First-principles data

Formula	Symmetry	Case	Functional	Remark	Result
WGe2	P6222	-	r²SCAN	doubtful: the average over energy may be far from the value at the Fermi level itself, and can even change the other way	N(E) within ~0.2 eV of E<sub>F</sub> 0.243 states/eV per atom
MgRuAl	Amm2	-	GGA-PBEsol	-	volume per atom 14.8 A^3/atom
ScZr<sub>2</sub>In<sub>3</sub>	Cmmm	under biaxial strain of -2.4% in the (010) plane	MACE-MPA-0 (machine-learned potential)	-	strain-induced change in total energy 10.76 meV atom⁻¹; average in-plane stress (tensile positive) -3.353 GPa
Hf3Co2Ti2Si5	Pmm2	-	GGA-PBEsol	-	volume per atom 16.8 A^3/atom
Zr<sub>12</sub>In<sub>2</sub>BiPb	Fm-3	-	PET-MAD-S 1.6 (machine-learned potential)	-	bulk modulus B 92 GPa
ZrS<sub>2</sub>	P6<sub>3</sub>mc	under biaxial strain of -0.5% in the (0001) plane	MACE-MPA-0+D3(BJ) (machine-learned potential)	-	strain-induced change in total energy 0.609 meV atom⁻¹; average in-plane stress (tensile positive) -0.886 GPa
Ta<sub>2</sub>Sn<sub>2</sub>S<sub>7</sub>Se	P3m1	+4.5% shear deformation between [11-20] and [1-100]	HSE	-	N(E) within ~0.4 eV of E<sub>F</sub> 0.252 states/eV per atom
Cr<sub>2</sub>Fe<sub>2</sub>PtNi<sub>3</sub>	I4mm	-	GGA-PBEsol	-	net magnetization 0.81 μB/atom
BaLi<sub>2</sub>GeS<sub>4</sub>	I-4	-	r²SCAN	-	total-energy difference E − E(ordered I-42m) 187.8 meV atom⁻¹
Al<sub>4</sub>PAsSb<sub>2</sub>	Cm	+3% strain along [001], no Poisson relaxation	GGA-PBEsol	-	strain-induced change in total energy 7.855 meV atom⁻¹; uniaxial stress (+ tensile, − compressive) 3.321 GPa
Y<sub>5</sub>Zn<sub>3</sub>	P6<sub>3</sub>/mcm	-	r²SCAN	doubtful: it includes the strain energy of another functional's geometry	formation energy from the elements -0.21 eV/atom
ordered Ge<sub>0.5</sub>Sn<sub>0.5</sub>C	P3m1	-	r²SCAN	-	formation energy from the elements 0.77 eV/atom